Computed values

DFT-HSE06 gives Rh on Hf's site in monoclinic HfO2 in P21/c (charge +1, spin 1, about C1 symmetry, nucleus: O with 1 Rh at 1.90 Å and 2 Hf at 2.12 Å, 1.9 Å from the atom with the most spin) a principal ¹⁷O hyperfine value (smallest in size) of 2.10 MHz, a principal ¹⁷O hyperfine value (middle in size) of 5.44 MHz, a principal ¹⁷O hyperfine value (largest in size) of -27.7 MHz and a core-polarization part of the isotropic ¹⁷O hyperfine coupling of 6.67 MHz.

DFT-HSE06 gives a pair made of Al-site Ge and Al-site Ca in alpha-Al2O3 in R-3c (charge +1, spin 1/2, about C1 symmetry, nucleus: O with 4 Al at 1.87 to 2.18 Å and 1 O at 2.12 Å, with the most spin) a principal ¹⁷O hyperfine value (smallest in size) of 20.9 MHz, a principal ¹⁷O hyperfine value (middle in size) of 21.1 MHz, a principal ¹⁷O hyperfine value (largest in size) of -222 MHz and a core-polarization part of the isotropic ¹⁷O hyperfine coupling of 68.1 MHz.

DFT-HSE06 gives a pair made of Hf-site Ti and O-site F in ordered Hf0.5Zr0.5O2 in Pc (polar orthorhombic phase, Hf and Zr in alternate (001) planes, charge -1, spin 1, on the O site with 2 Hf and 1 Zr at a mean 2.11 Å, about C1 symmetry, nucleus: O with 2 Zr at 2.09 to 2.21 Å, 1 Hf at 2.13 Å and 1 Ti at 2.22 Å, 2.22 Å from the atom with the most spin) a principal ¹⁷O hyperfine value (smallest in size) of -0.68 MHz, a principal ¹⁷O hyperfine value (middle in size) of 1.17 MHz, a principal ¹⁷O hyperfine value (largest in size) of 2.92 MHz and a core-polarization part of the isotropic ¹⁷O hyperfine coupling of 0.59 MHz.